First-principles data

According to PBEsol on r2SCAN geometries, 1/2[110](001) slip in Cu₃Pt [#221] (between atomic planes 1.84 Å apart) (remark: not checked against measurements) has an unstable stacking energy, atoms relaxed only perpendicular to the fault plane of 926 mJ/m² and a generalised stacking fault energy at complete slip, with relaxation restricted to the normal direction of -14.9 mJ/m².
At the rev-vdW-DF2//r2SCAN+rVV10 level, the etch step F2(g) → 2 F (together on 1 S) (F2 breaking its F-F bond) on monolayer MoS2 (1.40 nm² cell) (remark: not checked against measurements) shows a reaction energy relative to the separated reactants of -1.80 eV.
At the r2SCAN+rVV10 + spin-orbit coupling level, nitrogen substituting for sulfur in a free-standing black-phosphorus-like puckered GeS monolayer (remark: such values missed their lab check) shows an ε(1+/0) − Ev of -0.18 eV, an Ec − ε(1+/0) of 2.13 eV, a (+1/0) charge transition level relative to the vacuum level of -5.51 eV, an ε(0/1-) − Ev of 0.71 eV, an Ec − ε(0/1-) of 1.25 eV and a (0/-1) charge transition level relative to the vacuum level of -4.63 eV.
At the rev-vdW-DF2 level, the band of the antisymmetric C-H stretch of CH3 bonded to Si (6 modes per cell) at the reacting site after the step Si-H* + SiMe3(NMe2) → Si-SiMe3* + HNMe2 on H-passivated 4H-SiC(0001) with one H per top-layer Si atom (1.0 nm² cell) (remark: not checked against measurements; the product may have lower forms) shows an IR band intensity per simulation cell (electric field along the surface normal) of 13 km/mol.